Calculated properties

According to r2SCAN with HSE06 band edges, P incorporated on the Si sublattice (PSi) in andalusite (Al<sub>2</sub>SiO<sub>5</sub>) has a number of unpaired electrons per defect of charge +1 of 0.00, a number of unpaired electrons per defect of charge 0 of 1 and a number of unpaired electrons per defect of charge -1 of 0.00.
At the DFT-r2SCAN level, the (110) surface of BaLaRh4 in F-43m (ending in 2 Rh over BaLaRh2) shows a work function φ of 3.0 eV.
At the r2SCAN+U level, the random-alloy phase of SrMo<sub>0.75</sub>Fe<sub>0.25</sub>O<sub>3</sub> in #123 shows an atomic volume of 13 Å³/atom.
At the DFT-r2SCAN level, a dilute Cu impurity in antiperovskite Sc<sub>3</sub>InN (remark: it replaces In) shows an enthalpy of dissolution per solute atom at saturation of -0.04 eV and a solute-induced volume change of -5.7 Å³ per solute atom.